crystal	symmetry	system	functional	remark	result	measured
Mg2SiO4	#164	(0001) in-plane biaxial strain of +1%	vdW-DF-cx	-	calculated energy band gap 4.8 eV	unstrained Mg2SiO4 (forsterite, Pnma): band gap = 8.7 eV (300 K, normal-incidence specular reflectance)
L12 ZrAl3	Pm-3m	at 12 GPa	r2SCAN	-	lowest zone-center optical phonon frequency (negative if imaginary) 252.2 1/cm	-
Ag2CuGeS4	I-4	-	HSE12s	-	mean density of states in a window of roughly ±0.2 eV centred on E_F 0.687 states/eV per atom	-
Ac2SeSBr2	#115	-	HLE17	doubtful	reciprocal of the direction-averaged inverse hole effective mass 1.040 m_e	-